With rev-vdW-DF2, we obtain for CC(O)CHCO adsorbed on Rh(211) a q_Bader(ads) of -0.97 e, a work function shift on adsorption at 1 adsorbate per 1.07 nm² of 0.04 eV and a highest adsorbate normal-mode frequency (harmonic approximation) of 3103 cm⁻¹.
With r²SCAN on r²SCAN+rVV10 geometries, we obtain for a Si atom (bonded to 4 Cl, and to N of the surface) of intact adsorbed SiCl4 on a-Si3N4 with 4.3 NH2/nm² and 4.3 NH/nm² (coverage 0.86 per nm²) (remark: one small patch, and a learned potential made the glass; the surface is metastable, as it has a lower form; a bond of the surface opens) a ground-state Bader charge of Si of 2.90 e, a Bader charge on Si in the core-hole state, including the charge of the hole of 2.33 e and an extra electrons in the adsorbate's Bader volumes with the core hole relative to the ground state (overestimate of charge transfer) of 0.34.
Calculations on HCOOH adsorbed on bare AlN(10-10) (coverage 1.08 per nm², reacted: split into CHO2 (on Al) and H (on N), 1 O-H bond opened) with r²SCAN+rVV10 (remark: not checked against measurements; other products may be lower) yield an adsorption energy with surface reaction, referenced to the gas-phase molecule (exothermic negative) of -4.36 eV.
With TASK, we obtain for an O vacancy near the interface of orthorhombic Hf0.5Zr0.5O2(100) on amorphous SiO2 (3.3 Å into the amorphous SiO2 from interface 2, at a site bonded to 2 Si) (remark: one site in one model; a metastable level in HSE06; the same calculation in HSE06 missed its lab check) an ε(+2/+1) − E_VBM (orthorhombic Hf0.5Zr0.5O2) of 1.38 eV and an ε(+1/0) − E_VBM (orthorhombic Hf0.5Zr0.5O2) of 0.32 eV.
With r2SCAN, we obtain for rhombohedral InGaZnO4 (R3m) with Zr substituting for 11.1% of the In (1.4×10²¹ dopants per cm³) (crystal with Ga and Zn in separate layers, periodic array of neutral dopants, at the undoped r2SCAN lattice) (remark: not checked against measurements) a mean Δa/a0 (free cell) of 0.197 %, a c-axis strain εc for an unconstrained cell of -0.009 %, a lattice strain perpendicular to the c axis upon cell relaxation of 0.300 %, a linear lattice strain per unit dopant concentration of 1.45 Å3 and a theoretical shift in band-gap energy when only the dopants' lattice strain is included of -0.018 eV.
With LAK on r²SCAN geometries, we obtain for an O atom (bonded to 2 In and 2 Ga; 3.84 Å from the defect) at interstitial H (charge +1; as a hydroxyl; nearest metals Ga at 2.3 Å, Zn at 2.6 Å, In at 2.8 Å, In at 2.9 Å and In at 3.0 Å) in amorphous InGaZnO4 (remark: such values missed their lab check; a learned potential made the glass; includes a lasting rearrangement of the glass) a C_Q (e²qQ/h) of ¹⁷O of -3.03 MHz.
Calculations on the band of the O-H stretch of OH bonded to Al (5 modes per cell) on hydroxylated α-Al2O3(1-102) surface with 4.1 terminal and 4.1 bridging OH groups per nm² (1.2 nm² cell) with r²SCAN+rVV10 (remark: such values missed their lab check in r2SCAN+rVV10) yield an intensity-weighted average harmonic wavenumber of 3855 cm⁻¹, an anharmonic wavenumber estimated from a Morse potential of 3670 cm⁻¹ and a harmonic frequency with H replaced by D of 2807 cm⁻¹.
Calculations on the reaction O-H* + Ru(tmm)(CO)3 → O-Ru(CO)3(tmm·H)* (Ru(tmm)(CO)3 = tricarbonyl(trimethylenemethane)ruthenium) at a full inhibitor layer of trimethoxy(propyl)silane (bound by Si(nPr)(OMe)3 + H* → SiC5H13O2* + CH4O; 2.8 per nm²), less one molecule per cell, on OH-terminated amorphous SiO2 (4.1 OH nm⁻²) (1.45 nm² cell, gas at 10 Pa) with transition-state theory on HSE06-D3(BJ)//r²SCAN+rVV10 (remark: not checked against measurements; an unconfirmed saddle; one patch of a glass that a learned potential made; the product can fall back, so it assumes a further step that takes 1 s; the slab has a lower form; with estimated vibrations) yield a log10 of the net turnover frequency in s⁻¹ at 150 °C, neglecting competing reactions of -13.0, a log10 of the net turnover frequency in s⁻¹ at 250 °C, neglecting competing reactions of -13.2 and a log10 of the net turnover frequency in s⁻¹ at 350 °C, neglecting competing reactions of -13.4.
Calculations on a single Ti dopant replacing a host atom 2.2 Å under the Nb(110) surface with BEEF-vdW on rescaled rev-vdW-DF2 geometries (remark: the same calculation in rev-vdW-DF2 missed its lab check on pure metals) yield a Ti-for-Nb substitution energy vs. solid titanium and niobium of 0.04 eV and a solute segregation energy (zero at the corresponding site 4.6 Å deep, negative where this site is more stable) of -0.03 eV.
Calculations on the gas-phase protolysis Al(CH3)2Cl + HCOOH → Al(HCOO)(CH3)2 + HCl with ωB97X-D3(BJ) yield an Al–Cl bond distance (reacting bond, first reactant) of 2.11 angstrom, an Al-Cl Mayer BO (reacting bond, reactant 1) of 1.14, a Hirshfeld charge of Al in the first reactant of 0.58 e, a H–O bond length (reacting bond, second reactant) of 0.97 angstrom and a Mayer bond index for the H-O bond that reacts in the second reactant of 0.95.
With rev-vdW-DF2, we obtain for inward diffusion of H at the Al/Sc-terminated Al3Sc(111) surface (the most weakly bound atom of an adsorbed layer of 10.3 H atoms/nm² (9 per cell), with the others left on the surface, from its most stable site on the surface to that up to 2.15 Å deep) (remark: not checked against measurements; the saddle leads to a state with another adatom moved) an overall activation energy (no ZPE) of 0.64 eV, a zero-point energy (ZPE) contribution to the activation barrier of 0.01 eV and a rate prefactor ν at 300 °C of 7.9e+12 s⁻¹.
With r²SCAN + T-matrix and Boltzmann transport, we obtain for V_P in zinc-blende gallium phosphide in F-43m (charge +3, no free-carrier scattering) (remark: this method missed its lab check on dopants that give free carriers; the defect's scattering is probably a little low; a lower structure may have been missed; this charge state may not be the stable one) a critical defect concentration for a 10% drop in κL at room temperature of 1.1e+18 cm^-3 and a critical defect concentration for a 50% drop in κL at room temperature of 1.8e+19 cm^-3.
Calculations on a Pt atom (in C9H15Pt; bonded to 8 C) of the adsorbed product of the step Pt(MeCp)Me3 → C9H15Pt* + H* (Pt(MeCp)Me3 dissociates at a C-H bond of the ring's methyl) on Ru(0001), with a quarter layer of O in hcp hollows (2×2) (coverage 0.99 per nm²) with r²SCAN+rVV10 (remark: the product may have lower forms) yield a minimum Pt–C bond length of 2.05 angstrom, a longest Pt–C bond length of 2.42 angstrom and a height h above the top non-H atom of the adsorbate-free slab of 3.7 angstrom.
Calculations on Br2-mediated oxidation of the silicon model compound SiH(SiH3)2–H at the Si–H bond in aqueous solution (3 further explicit waters, etchant at 1 mol/L, one-step oxidation) with ωB97M-V/SMD//B3LYP-D4 (remark: this method missed its lab check) yield an electronic energy ΔE of the prereaction complex referenced to the free reactants of -23.9 kJ/mol and an electronic energy of the exit-channel complex relative to the separated-reactant asymptote of -293.1 kJ/mol.
With LDA, we obtain for wurtzite AlN co-doped with Mg (16.7% of cation sites) and Hf (16.7% of cation sites) ((0001) film at 0% biaxial strain, one quasi-random Al32Mg8Hf8N48 cell, single domain) (remark: not checked against measurements) a piezoelectric constant e33 of 2.58 C/m², a piezoelectric constant e31 of -0.73 C/m², a piezoelectric constant e15 of -0.32 C/m² and an effective e31 of a clamped film of -2.26 C/m².
Calculations on dissociative ionization of gaseous RuOF2 into RuF2 + O⁺ + 2 e⁻ by electron impact with r²SCAN-D4//ωB97X-D3(BJ) (remark: not checked against measurements) yield a thermochemical threshold at 0 K of 18.15 eV.
With RPBE//r²SCAN+rVV10, we obtain for the reaction Ga* + 3 F* + 2 HI(g) → Ga vacancy + GaFI2(g) + 2 HF(g) at a top Ga atom (originally bonded to 3 F and 2 O) on β-Ga2O3(010) slab with a fluorinated surface holding 11.6 F per nm² (1.37 nm² cell) (remark: r2SCAN+rVV10 missed its lab check on which materials etch; the surface is metastable, as it has a lower form) an overall reaction energy per atom removed of 1.02 eV.
Calculations on the uncharged aqueous species [Ti(C7H5O2)(OH)3(H2O)2] (distorted octahedral, singlet, ligand bound by 1 carboxyl O; ligand, in any protonation state: benzoate) with ωB97M-V/SMD//B3LYP-D4 with no outer waters yield an ε_HOMO of -9.547 eV, a LUMO energy level (E_LUMO, potentially a diffuse state) of 0.245 eV, a ΔG_solv (implicit solvent) of -128.8 kJ/mol and a net dipole moment of 8.02 D.
With r2SCAN, we obtain for an O atom (bonded to 2 In and 2 Zn; to 2 In and 1 Zn without the defect; 2.93 Å from the defect) at interstitial H (charge -1; as H on metal; nearest metals Ga at 1.6 Å, Zn at 2.4 Å, In at 2.7 Å, In at 3.3 Å and In at 3.3 Å) in amorphous InGaZnO_x (In/Ga/Zn molar ratio 2/1/1) (remark: not checked against measurements; a learned potential made the glass; usually not the lowest form at this charge; without the cell's charged background, about 0.2 eV higher per unit of positive charge; with the core hole its sign may differ) an O 1s binding energy shift without final-state effects, relative to the O average in the defect-free film of -0.07 eV and an O 1s binding energy shift in the initial-state approximation, relative to the same atom without the defect of 0.09 eV.
With rev-vdW-DF2, we obtain for the reaction MoO2(acac)2(g) + 4/3 O3(g) → Mo(s) + 10 CO(g) + 7 H2(g) (acac: acetylacetonate) (remark: this method missed its lab check, putting depositions too far uphill) a reaction energy (electronic) of 5.79 eV, a reaction Gibbs energy at 200 °C with all gaseous species at partial pressures of 1 bar of -6.21 eV, a reaction Gibbs energy at 300 °C with all gaseous species at partial pressures of 1 bar of -8.30 eV and a reaction Gibbs energy at 400 °C with all gaseous species at partial pressures of 1 bar of -10.40 eV.
With dielectric-dependent range-separated hybrid r²SCAN, we obtain for Nb_W in freestanding 1L WS2 (2H phase, biaxial strain ε = +4%) (remark: depends on the cell's size; a charge is only barely stable; such values missed their lab check) a transition level ε(+/0) measured from the VBM of 0.06 eV, a transition level ε(+/0) measured down from the CBM of 1.84 eV and an ε(+1/0) vs. vacuum of -6.10 eV.
Calculations on the gas-phase reaction Si(CH3)2(N(CH3)2)2 + SiH(NH2)3 → SiH(CH3)2(N(CH3)2) + Si(NH2)3(N(CH3)2) (second reactant: a molecular model of a hydride on nitride; surface modeled: silicon nitride) with transition-state theory with Eckart tunneling on ωB97M-V//ωB97X-D3(BJ) (remark: not checked against measurements) yield a log10 of the fraction of collisions leading to reaction at 100 °C (high-pressure limit) of -20.6, a log10 of the fraction of collisions leading to reaction at 200 °C (high-pressure limit) of -17.9, a log10 of the fraction of collisions leading to reaction at 300 °C (high-pressure limit) of -16.1 and a log10 of the fraction of collisions leading to reaction at 400 °C (high-pressure limit) of -14.8.
Calculations on polar orthorhombic (Pca21) Hf0.5Zr0.5O2 with Ce on 6.25% of the cation sites ((001) film at -2% biaxial strain, one quasi-random Hf15Zr15Ce2O64 cell) with r²SCAN+rVV10 yield an effective coordination of O atoms of 3.4 and a mean bond length of oxygen atoms of 2.129 angstrom.
With r²SCAN-D4/SMD//B3LYP-D4, we obtain for the aqueous cleavage of the Si-Si bond of SiH3-SiH3 (a cluster model of silicon) by acid hydrolysis with H3O⁺ (3 further explicit waters, etchant at 1 mol/L, direct path with no adduct) (remark: this method missed its lab check; probably too high, as the hydronium must stay beside the bond) a Gibbs free energy of the reactant complex relative to the separated reactants at 25 °C of 33.0 kJ/mol, a ΔG(separated reactants → TS, 25 °C) for concerted Si–O formation, Si–Si cleavage and 2 H transfers of 160.6 kJ/mol and a ΔG of the product complex vs. separated reactants (25 °C) of -26.4 kJ/mol.